DFT results

Formula	Space group	Case	Method	Remark	Result
Sc₆P₂As₃Sb	P1̄, no. 2	substitutional Te impurity at the As site (site 1 of 2), substitution level 1/9	SevenNet-0 (machine-learned potential)	-	substitution energy E_sub 0.24 eV
K2Hg2AsSb	P3m1	(11-20) surface, 9.3 Å film	vdW-DF3-opt2	doubtful: it includes the strain energy of another functional's geometry	surface energy per unit area 0.38 J/m2
barium sulphate (BaSO₄)	Pnma, no. 62	(100) facet, slab thickness = 4.4 Å	vdW-DF3-opt1	-	valence band maximum below the vacuum level 6.76 eV
L21 FeCo₂Ge	-	substitutional Cr impurity at the Co site, substitution level 1/16	DFT-r2SCAN	doubtful	D(E) averaged from about 0.4 eV below to about 0.4 eV above EF 0.247 states/eV per atom; spin polarization P close to the Fermi level 44.59 %; net spin magnetic moment per cell 45 μB; maximum spin magnetic moment on a single atom 3.144 μB
scheelite-type YVO4	I41/a	(101) surface, 13.7 Å film	DFT-r2SCAN	-	valence band maximum below the vacuum level 6.16 eV
Yb₂CdS₄	I4₁/amd, no. 141	neutral Cd monovacancy, 28-atom host supercell	DFT-PBEsol	doubtful: the average over energy may be far from the value at the Fermi level itself, and can even change the other way	D(E) averaged from about 0.4 eV below to about 0.4 eV above EF 3.071 states/eV per atom
SrCaScAgTe₄	P2/m, no. 10	-	DFT-PBEsol	doubtful: the cell and its end members may not have kept one structure	mixing enthalpy with respect to P2/m Ca₂ScAgTe₄ and P2/m Sr₂ScAgTe₄ -10.57 meV/atom
Au₆CuInSn₈	P3̄m1, no. 164	neutral Au self-interstitial, pure-element reservoirs, 48-atom supercell	DFT-HSE06	doubtful: it includes the strain energy of another functional's geometry	defect formation enthalpy ΔHf -0.56 eV